crystal	symmetry	system	theory	result
tetragonal PtAu₂Zn intermetallic	I-4m2	-	GGA-PBEsol	near-Fermi-level density of states (DOS, window half-width ≈ 0.2 eV) 0.247 states/eV per atom; mean Fermi speed 10.38 10⁵ m/s; VRH shear modulus G 25.65 GPa; polycrystalline Young's modulus (Hill) 73.58 GPa; elastic constant C11 202.2 GPa; elastic constant C12 196.6 GPa
Al2PSb	Pmc21	+0.5% biaxial strain in the (001) plane	r²SCAN	first-shell Al bond distance (max.) 2.673 angstrom; out-of-plane strain normal to (001) -0.219 %
tetragonal MnAgZnIn intermetallic	P4mm	-0.75% uniaxial strain along [110]	r²SCAN	a-axis lattice constant 3.087 angstrom; c-axis length 7.082 angstrom; ρ 8.443 g/cc; average nearest-neighbor distance ⟨dNN⟩ 2.717 angstrom; shortest Ag–neighbor distance in the first coordination shell 2.719 angstrom; first-shell Ag bond distance (max.) 3.121 angstrom
tetragonal Sn₄S₅ (tin sulfide)	I4/m	-	r2SCAN+D3(BJ)	near-Fermi-level density of states (DOS, window half-width ≈ 0.2 eV) 0.379 states/eV per atom
MoO3	P63	+2.4% biaxial strain in the (10-10) plane	r2SCAN+SOC	E_strain 7.785 meV per atom; mean in-plane stress σ∥ (positive = tensile) 4.058 GPa
monoclinic V₂Nb₂CN₃	Pm	-	PET-MAD-S 1.6 (machine-learned potential)	volume 9.9 Å3/atom
orthorhombic Ag₂In intermetallic	Pmmn	-	GGA-PBEsol	near-Fermi-level density of states (DOS, window half-width ≈ 0.2 eV) 0.257 states/eV per atom; ħω_p (directional average) 7.163 eV; directionally averaged resistivity–mean free path product 11.80 10⁻¹⁶ Ω m²
trigonal Ga₄InBP₆	P3m1	-	HSE	computed direct band gap 0.971 eV